Calculations on an O vacancy with added S near the interface of amorphous SiO2 on amorphous InGaZnO4 (model 2) (0.4 Å into the amorphous SiO2 from interface 1) with TASK (remark: one site in one model; the defect moves or rebonds away from this site; includes a wider rearrangement of the stack; the same calculation in HSE06 missed its lab check) yield a transition level above valence band of amorphous InGaZnO4 (+2/0) of 0.28 eV.